Simulation summary

We ran ωB97X-D3(BJ) on gaseous H2NO (name: aminoxyl radical) and found that its zero point energy (ZPE) is 0.728 eV.
We ran ωB97X-D3(BJ) on gaseous Al(NCO)2 (name: bis(isocyanato)aluminium) and found that its zero point energy (ZPE) is 0.744 eV, its lowest harmonic vibrational frequency is 36 cm-1 and its highest normal-mode frequency (harmonic) is 2383 cm-1.
When gaseous AlMe2(NiPr2)⁻ (doublet, anion of: (diisopropylamido)dimethylaluminium) is calculated with ωB97X-D3(BJ) (remark: the ion is at best metastable), the zero point energy (ZPE) is 7.230 eV.
We ran ωB97X-D3(BJ) on gaseous GeClBr⁺ (doublet, cation of: bromochlorogermylene) and found that its zero point energy (ZPE) is 0.058 eV.
When gaseous Mg(NH2) (name: amidomagnesium) is calculated with ωB97X-D3(BJ), the zero point energy (ZPE) is 0.635 eV.
When gaseous SnO(OH)2⁻ (doublet, anion of: dihydroxooxotin) is calculated with ωB97X-D3(BJ), the zero point energy (ZPE) is 0.750 eV, the lowest harmonic vibrational frequency is 148 cm-1 and the highest normal-mode frequency (harmonic) is 3870 cm-1.
When gaseous Sn(NEtMe)3⁻ (singlet, anion of: tris(ethylmethylamido)tin) is calculated with ωB97X-D3(BJ), the zero point energy (ZPE) is 8.937 eV.
When gaseous Hf(NH2)2⁺ (doublet, cation of: diamidohafnium) is calculated with ωB97X-D3(BJ), the zero point energy (ZPE) is 1.327 eV, the lowest harmonic vibrational frequency is 60 cm-1 and the highest normal-mode frequency (harmonic) is 3609 cm-1.
We ran ωB97X-D3(BJ) on gaseous InMe2(hfac)⁻ (doublet, anion of: (hexafluoroacetylacetonato)dimethylindium) and found that its zero point energy (ZPE) is 3.685 eV.
When gaseous SCl (name: sulfur monochloride) is calculated with ωB97X-D3(BJ), the zero point energy (ZPE) is 0.037 eV and the harm. freq. is 604 cm-1.
We ran ωB97X-D3(BJ) on gaseous SnH(OMe)2⁺ (singlet, cation of: hydridodimethoxotin) and found that its zero point energy (ZPE) is 2.472 eV.
When gaseous Co(C2H4) (name: (ethylene)cobalt) is calculated with ωB97X-D3(BJ) (remark: a ground state's spin is unsure), the zero point energy (ZPE) is 1.423 eV, the lowest harmonic vibrational frequency is 345 cm-1 and the highest normal-mode frequency (harmonic) is 3216 cm-1.
We ran ωB97X-D3(BJ) on gaseous GeCl3(NC4H8)⁺ (doublet, cation of: trichloro(pyrrolidino)germane) and found that its zero point energy (ZPE) is 3.360 eV.
We ran ωB97X-D3(BJ) on gaseous ZrCl3(NSi2H6)⁺ (doublet, cation of: trichloro(disilylamido)zirconium) and found that its zero point energy (ZPE) is 1.620 eV.
We ran ωB97X-D3(BJ) on gaseous OsF2 (name: osmium difluoride) and found that its zero point energy (ZPE) is 0.101 eV.
When gaseous Ti(CH2SiMe3)Cl3⁻ (doublet, anion of: trichloro(trimethylsilylmethyl)titanium) is calculated with ωB97X-D3(BJ), the zero point energy (ZPE) is 3.826 eV.
When gaseous InCl(OH)2 (name: chlorodihydroxoindium) is calculated with ωB97X-D3(BJ), the zero point energy (ZPE) is 0.751 eV, the lowest harmonic vibrational frequency is 100 cm-1 and the highest normal-mode frequency (harmonic) is 3892 cm-1.
When gaseous PbCl4⁻ (doublet, anion of: lead tetrachloride) is calculated with ωB97X-D3(BJ), the zero point energy (ZPE) is 0.082 eV, the lowest harmonic vibrational frequency is 44 cm-1 and the highest normal-mode frequency (harmonic) is 275 cm-1.
We ran ωB97X-D3(BJ) on gaseous AlMe2F⁻ (doublet, anion of: fluorodimethylaluminium) (remark: the ion is at best metastable) and found that its zero point energy (ZPE) is 1.962 eV.
We ran ωB97X-D3(BJ) on gaseous Ni(CO)2(NCMe) (name: (acetonitrile)dicarbonylnickel) and found that its zero point energy (ZPE) is 1.718 eV.
We ran ωB97X-D3(BJ) on gaseous Te(SiMe3)2 (name: bis(trimethylsilyl)tellurium) and found that its zero point energy (ZPE) is 6.142 eV.
We ran ωB97X-D3(BJ) on gaseous W(CO)4(PH3)⁻ (doublet, anion of: tetracarbonyl(phosphine)tungsten) and found that its zero point energy (ZPE) is 1.629 eV.
When gaseous YH2 (name: yttrium dihydride) is calculated with ωB97X-D3(BJ), the zero point energy (ZPE) is 0.214 eV.
When gaseous ZnMe(OMe)⁻ (doublet, anion of: methoxo(methyl)zinc) is calculated with ωB97X-D3(BJ) (remark: the ion is at best metastable), the zero point energy (ZPE) is 2.018 eV.